First-principles data

- Si₂H₆* → SiH₃SiH₂* + H* on F-precovered, Si-terminated NbSi₂(10-12) (16.3 F/nm²), slab cell with a surface area of 1.53 nm²: r2SCAN+rVV10//rev-vdW-DF2 (remark: the same calculation in rev-vdW-DF2 missed its lab check on clean surfaces' barriers; the layer has a lower arrangement that the search missed; the surface itself rearranges; the layer rearranges into a higher form than its reference, and a lower one may exist; may include a further rebuilding of the surface; it binds differently on the clean surface) energy of the transition state less that on the clean surface, both relative to the gas 2.35 eV
- vacuum-separated ZrO₂ (112) slab containing 8 cation planes and constructed from the tetragonal structure (space group P42/nmc), indexed with a = 3.6 Å, b = 3.6 Å, c = 5.2 Å, 3 × (O → NH) per 37 Å² on each surface: LDA on r2SCAN+rVV10 geometries (remark: not checked against measurements; the bare film is only metastable) energy change from the bare film (per O replaced by NH, taking up NH3 and giving off H2O, negative if favorable) 0.802 eV
- cubic Y2O3 (Ia-3), Zr on Y's site next to Zr on Y's site, charge -1, spin 1/2, on the Y site with 6 O at a mean 2.28 Å and the Y site with 6 O at a mean 2.28 Å, about C1 symmetry, nucleus: Zr with 6 O at 2.10 to 2.81 Å, part of the defect, 3.49 Å from the atom with the most spin: PBEsol on HSE06 geometries net spin on the atom (in its Voronoi cell) 0.013 electrons
- one silicon atom on free-standing monolayer hexagonal BN with a 21.8° tilt boundary made of pentagons and heptagons, with B–B bonds, penetration transition state, optimized defect has two distinct faces, one denoted upper: r2SCAN+rVV10 (remark: bonds of the sheet break open) deformation energy of the sheet 9.12 eV, net spin moment 0.00 μB
- F diffusion along the Σ13 (510)[001] symmetric tilt grain boundary in bcc W: r²SCAN (remark: this method missed its lab check) activation energy including any defect formation (along [001]) 0.72 eV, activation energy including any defect formation (along [1-50]) 3.71 eV, activation energy in the easiest direction minus the bulk's -0.24 eV, activation energy in the easiest direction minus the bulk's, plus the segregation energy -3.94 eV
- amorphous-phase La₂Si₂O₇, reaction Si-O + CH3OH → Si-OCH3 + H-O of one molecule with one Si-O bond, for one 1.62 Å Si–O bond chosen for a low-energy transition state, attacked Si bonded to 4 O, leaving O bonded to 1 Si and 2 La at 85° and 125° to that bond: r2SCAN+rVV10 (remark: not checked against measurements; a learned potential made the glass; other bonds change too; the search is unsure in glasses with a metal) energy of the molecule beside the bond before it reacts (relative to the free gas and the empty glass) -1.10 eV
- CH3C(CH2)NCHCHNC(CH3)CH3 adsorbed on Al-terminated NiAl(100): rev-vdW-DF2 net Bader charge on the adsorbate -3.78 e, work function change on adsorption (one adsorbate per 1.49 nm²) -0.40 eV, highest harmonic wavenumber of the adsorbate 3065 cm-1
- 4H-SiC (P63mc), Ga on Si's site next to Sc on Si's site, 4H polytype, charge -1, spin 1/2, on the hexagonal site of Si and the quasi-cubic site of Si, about Cs symmetry, nucleus: Si with 4 C at 1.87 to 1.89 Å, 4.51 Å from the atom with the most spin, mean of 2 alike: PBEsol on HSE06 geometries net spin on the atom (in its Voronoi cell) 0.008 electrons
- ordered In₀.₂₅Al₀.₇₅As (P-43m), Si interstitial, chemically ordered alloy: r2SCAN with HSE06 band edges (remark: a lower state may be missing) transition level above valence band (+2/0) 0.99 eV, transition level below conduction band (+2/0) 1.16 eV
- W-substituted R3m InGaZnO₄ (Zn-site fraction 4%, dopant density 4.9×10²⁰ cm⁻³), Ga and Zn in separate layers, periodic neutral dopants, undoped r2SCAN lattice, site symmetry 3m, no SOC: LAK on r2SCAN geometries (remark: not checked against measurements; one dopant per cell can't show mixed charge states) number of free electrons per dopant 2
- monoclinic HfO₂, Hf-site Sc neighboring Hf-site W, lowest-energy structure taken separately for each charge: HSE06 (remark: the supercell may bias an open shell's anisotropy; not checked against measurements) slope of the formation energy with tensile biaxial strain in the (001) plane (charge 0) 93 meV/%, slope of the formation energy with tensile strain under uniaxial stress along [100] (charge 0) 29 meV/%
- amorphous mixed oxide of indium, gallium and zinc in the atomic proportions 3:2:1, O atom (neighbours Ga at 1.86 Å (which has 4 O), Ga at 1.98 Å (5 O), In at 2.18 Å (6 O), In at 2.26 Å (5 O); 3.97 Å from the defect) at an O vacancy (charge 0; the missing O was bonded to 2 In and 1 Ga; nearest metals In at 1.7 Å, In at 1.9 Å, Ga at 2.6 Å, Ga at 3.1 Å and Ga at 3.4 Å): HSE06 on r2SCAN geometries (remark: such values missed their lab check; a learned potential made the glass) quadrupole coupling C_Q of ¹⁷O -2.10 MHz, field-gradient asymmetry η 0.59
- α-quartz SiO2(0001) with 9.7 geminal silanols per nm², etch step (*O)SiCl3 + HCl(g) → *OH + SiCl4(g) (HCl breaking the last Si-O back bond; once the site has reacted with 1 HCl), 1.44 nm² cell: rev-vdW-DF2//r2SCAN+rVV10 (remark: r2SCAN+rVV10 missed its lab check on barriers; a higher saddle may lie on the way) activation barrier (from the adsorbed state) 2.08 eV, transition-state energy (relative to the separated reactants) 1.75 eV, reverse barrier (from the adsorbed products) 2.31 eV
- orthorhombic GeSe, Cu interstitial: r2SCAN+rVV10 with HSE06 band edges (remark: a lower state may be missing) zero phonon line (hole capture at charge -1) 0.77 eV
- ordered Hf₀.₅Zr₀.₅O₂ (Pc), Hf-site Cr, polar orthorhombic phase, Hf and Zr in alternate (001) planes, charge -1, spin 3/2, about C1 symmetry, nucleus: Cr with 6 O at 1.94 to 2.21 Å, part of the defect and with the most spin: HSE06 (remark: transition-metal guests' couplings missed their lab check; the orbital term is left out, and may be large) principal ⁵³Cr hyperfine value (smallest in size) 28.4 MHz, principal ⁵³Cr hyperfine value (middle in size) 31.0 MHz, principal ⁵³Cr hyperfine value (largest in size) 34.5 MHz, core-polarization part of the isotropic ⁵³Cr hyperfine coupling 55.8 MHz
- O-vacancy defect near the interface of an amorphous La₂O₃ film on amorphous SiO₂, 6.1 Å from interface 1 in a-La₂O₃, coordinated by 4 La: r²SCAN (remark: one site in one model; the glass itself may hold the carrier; a lower electronic state wasn't relaxed; includes a wider rearrangement of the stack; not converged with the cell's size; the same calculation in HSE06 missed its lab check) transition level above valence band of amorphous La2O3 (+1/0) 3.21 eV
- Zn_Si near the a-SiO₂/a-InGaZnO₄ interface, 1.1 Å from interface 1 in a-SiO₂, coordinated by 4 O: HSE06 (remark: one site in one model; this method missed its lab check) isotropic O-17 hyperfine coupling of the atom with the most spin (charge state +1) -27.3 MHz
- ceria (CeO2) (Fm-3m), Gd on Ce's site: HSE06 distance from the Gd atom to its nearest neighbour, O (charge -1) 2.40 Å, displacement of the Gd atom from the lattice site (charge -1) 0.00 Å
- bixbyite In2O3 (Ia-3), Ir on In's site, charge +3, spin 3/2, on the In site with 6 O at a mean 2.18 Å, about S6 symmetry, nucleus: In with 6 O at 2.09 to 2.38 Å, 3.4 Å from the atom with the most spin, mean of 6 alike: HSE06 (remark: the sign means little, as η is near 1) quadrupole coupling eQVzz/h of ¹¹⁵In 207 MHz, field-gradient asymmetry η 0.93
- bare GaN(11-20), reaction C3H8(g) → CH(CH3)2* + H* (dissociative adsorption; CH(CH3)2 goes to the Ga atom and H to the N atom) at two bonded surface atoms (bare Ga and bare N), A_cell = 1.14 nm²: HSE06-D3(BJ)//r2SCAN+rVV10 (remark: its k-points omit Γ, so the gap may be too wide) computed gap of the thin slab with its surface states (before the step) 3.94 eV, highest occupied level of the slab (before the step, relative to vacuum) -6.65 eV, lowest unoccupied level of the slab (before the step, relative to vacuum) -2.70 eV, computed gap of the thin slab with its surface states (at the transition state) 3.53 eV, computed gap of the thin slab with its surface states (with the products adsorbed) 3.39 eV
- interstitial hydrogen close to the interface between Si₃N₄ and GaN(1-100), host a-Si₃N₄, depth from interface 2: 3.4 Å, bonded neighbors: 1 N at q = +1, 1 Si at q = -1: r²SCAN (remark: one site in one model; shallow levels aren't counted) stable charge across the gap of GaN 1 e
- Al (Fm-3m), substitutional Ag dopant: PBEsol on r2SCAN geometries (remark: not checked against measurements) solution energy (against bulk Ag) -0.04 eV
- H_i migration along the (110) twin boundary of MnP-structure NiSi: RPBE (remark: not checked against measurements) segregation energy from the same defect in bulk NiSi (negative if bound) -0.08 eV
- reaction Hf(N(CH3)2)3(Cp)* → Hf(cyclo[CCHCHCHCH])(N(CH3)2)3* + H* on Si-terminated HfSi(210) (axes b < c < a): optB88-vdW//rev-vdW-DF2 (remark: the same calculation in rev-vdW-DF2 missed its lab check) activation barrier from the adsorbed reactant 0.81 eV, energy of the transition state relative to the gas-phase reactant -0.95 eV